Simulation summary

| crystal | symmetry | system | theory | remark | result |
|---|---|---|---|---|---|
| m-phase ZrO2 (P21/c) containing indium at 3.12% and tantalum at 3.12% of all cations | - | stress-free, one quasi-random Zr30InTaO64 cell | HSE06 | not checked against measurements | average ion-clamped dielectric constant ε∞ 4.52 |
| reaction Mo((CH3)3CN)2Cl2(g) + CH3CH2OH(g) → Mo(s) + 2 CH3C(CH3)NH(g) + CH3CHO(g) + C2H4(g) + 2 HCl(g) | - | - | ωB97M-V with measured sublimation enthalpies | this method missed its lab check | reaction enthalpy at 298 K 2.24 eV |
| bare (111) face of copper | - | tetrakis(dimethylamido)hafnium adsorbed on a full inhibitor layer of thiophene (bound by thiophene → C4H3S* + ½ H2; 4.7 per nm²), less one molecule per cell,, 1.48 nm² cell, gas at 10 Pa | transition-state theory on optB88-vdW//r2SCAN+rVV10 | not checked against measurements; with estimated vibrations | log10(equilibrium coverage) of the molecularly adsorbed species at 250 °C, as a fraction of sites and with reactions neglected -6.3 |
| gas-phase ion-pair formation e⁻ + dmae → CH2NMe2⁻ + HCHO⁺ + e⁻ | - | parent molecule: 2-dimethylaminoethoxyl radical | r2SCAN-D4//ωB97X-D3(BJ) | not checked against measurements | 0 K thermochemical limit for the reaction 11.43 eV |
| 4H-SiC | P63mc | O on C's site next to interstitial F, 4H polytype, charge 0, spin 1/2, on the quasi-cubic site of C, about Cs symmetry, nucleus: C with 4 Si at 1.87 to 1.89 Å, 4.46 Å from the atom with the most spin, mean of 2 alike | DD-PBE0 on HSE06 geometries | - | ¹³C isotropic hyperfine parameter a_iso 33.7 MHz; ¹³C anisotropic hyperfine parameter b (A∥ = a + 2b) 1.01 MHz; Voronoi atomic spin population ρ 0.013 electrons |
| amorphous Si3N4 surface with 4.3 NH2 nm⁻² and 4.3 NH nm⁻² | - | reaction [C2H3O2]* + Ti(NMe2)4 → NMe2* + [C2H3O2]Ti(NMe2)3 (Ti(NMe2)4 = tetrakis(dimethylamido)titanium) at a full inhibitor layer of acetic acid (bound by AcOH + NH2* → C2H3O2* + NH3; 4.3 per nm²), 1.16 nm² cell, gas at 10 Pa | transition-state theory on r2SCAN+rVV10 | not checked against measurements; its edge-sharing tetrahedra may be unusually reactive; one patch of a glass that a learned potential made; the slab has a lower form; with estimated vibrations | log10 A (s⁻¹), reaction from the adsorbed state, 250 °C 10.2; common logarithm of the forward reaction rate coefficient (per second, from the adsorbed state) at 250 °C -17.6 |
| glassy In2O3 | - | reaction In-O + H2O → In-OH + H-O of one molecule with one In-O bond, at one 2.15 Å bond picked as typical, with the attacked In bonded to 5 O, and the leaving O to 4 In at angles of 96°, 102° and 110° to the bond | r2SCAN on r2SCAN+rVV10 geometries | the same calculation in r2SCAN+rVV10 missed its lab check on reaction energies; a learned potential made the glass; other bonds change too; the search is unsure in glasses with a metal; the molecule falls apart with no barrier; the attacked bond doesn't fully break; counted from a lower form of the glass | ΔE_rxn (vs. free molecule + empty glass, negative = favourable) 0.78 eV |
| 2×1 reconstruction of the clean Si(001) surface | - | reaction H2O(g) → OH* + H* (dissociative adsorption) at neighbouring atoms of two dimers in one row (bare Si and bare Si), 2.36 nm² cell | r2SCAN+rVV10 | not checked against measurements | energy of adsorption before reaction, with negative values for bound states -0.94 eV |
| amorphous 2:1:2 indium-gallium-zinc oxide | - | O atom (bonded to 4 In at 2.09 to 2.63 Å), defect-free, quenched sample 3 | r²SCAN | such values missed their lab check; a learned potential made the glass | ¹⁷O quadrupolar coupling constant C_Q -2.10 MHz; quadrupole asymmetry parameter η 0.88 |
| 3R-MoS2 | R3m | interstitial Cr | HSE06 | - | closest chromium–sulfur distance, charge state +2 2.40 Å; closest chromium–sulfur distance, charge state +1 2.40 Å; closest chromium–sulfur distance, charge state 0 2.39 Å |
| the bcc Mo(110) / about 7 Å of melt-quenched Mo2O5 / bcc Mo(110) junction | - | the lowest in energy of 3 small samples, listed from the bottom up, close-packed rows parallel | PBEsol + Landauer transport | the same calculation in r2SCAN missed its lab check on sharp joins of pure metals; a learned potential made the glass; the film has reacted with the leads; its magnetic state is unsure | spin-up RA product 10.7 fΩ m²; specific resistance, ↓ spin channel only 10.0 fΩ m² |
| diamond-cubic Ge | Fd-3m, No. 227 | Hf_Ge center, neutral, Hf relaxed off the site, like an interstitial beside a vacancy | r2SCAN + T-matrix | not checked against measurements; rough, as its electronic state depends on the k-points | frequency of resonant phonon scattering 1.2 THz |